Computed values

compound, case, theory, remark, "core-level F 1s binding energy (from the vacuum level of the adsorbate-free surface, calibrated to one measured line) [eV]"
"hydroxylated monoclinic HfO2(-111), with 2.3 terminal OH and 2.3 bridging OH per nm²", "F atom (bonded to Hf of the surface) of intact adsorbed SF4, coverage 0.76 per nm²", HSE06 ΔSCF on r²SCAN+rVV10 geometries, "its lab check passed, but had no case like this; partly dissociated, with a bond stretched by over 18%; at best metastable, as a reacted form is lower", 689.35